First-principles data

Task: estimate the transition-state theory on optB88-vdW//r²SCAN+rVV10 (no better than guessing on published processes) result for the initial uptake of MoOF4 after the inhibitor bis(dimethylamino)dimethylsilane (100 Pa; a layer with a one-molecule gap in each cell wherever it stays) on pristine Mo(110) compared to a-SiO2 with a surface OH density of 4.1 per nm² (precursor at 10 Pa) (remark: r2SCAN+rVV10 missed its lab check on sticking probabilities; first steps on ideal surfaces, not a film's selectivity; one patch of a glass that a learned potential made; the slab has a lower form; this approach missed its lab check on selectivity; uptake on Mo(110) is rough).
Answer: log10 of the uptake rate on Mo(110) over that on SiO2 (250 °C) 4.5